Computed values

At the HISS level, N on the Si site near the interface of SiO2 on Si(001) (depth 1.5 Å in Si (interface 2), 2 O + 2 Si coordination) (remark: one site in one model; one charge is only metastable; a nearby site is lower; a lower state of another sort isn't counted; the same calculation in HSE06 missed its lab check) shows an ε(-2/-3) − E_VBM, Si of 1.82 eV.
According to HSE06 hybrid DFT, an N vacancy with added OH near the Si3N4/Si(001) interface (d_int = 0.1 Å (in Si, from interface #1)) (remark: one site in one model; a metastable level; the passivant doesn't stay bonded at the defect; this method missed its lab check) has an ε(+2/+1) − E_VBM, Si of 0.30 eV.
At the HSE06 hybrid DFT level, an O vacancy with added H and OH near the interface of HfO2/SiO2 on Si(001) (depth 0.1 Å into a-SiO2 above interface 1, the upper Si(001) face) (remark: one site in one model; a metastable level; a lower structure may be missing; this method missed its lab check) shows an ε(+2/+1) − E_VBM, Si of 0.10 eV.
According to HSE06 hybrid DFT, S on Si's site with added H near the interface of Si4O5N2 on Si(001) (2.9 Å into the Si from interface 1) (remark: one site in one model; this method missed its lab check) has an ε(+1/0) − E_VBM, Si of 1.07 eV.